Formula & Space group & Theory & Remark & Result \\
\hline
Pd$_2$Si & P6$_3$/mmc, #194 & r2SCAN & - & DOS near E$_F$ (about ±0.2 eV) 0.420 states/eV per atom \\
TiSSe & C2/m, #12 & r2SCAN & - & electronic DOS g(E$_F$) 0.153 states/eV per atom \\
GaAlO3 & R3m & MACE-MPA-0 (machine-learned potential) & - & average volume per atom 11.1 Å^3/atom \\
Ag$_2$ClI & R$\bar{3}$m, #166 & PBEsol+D3(BJ) & doubtful: it includes the strain energy of another functional's geometry & E$_{form}$ -0.34 eV atom⁻¹ \\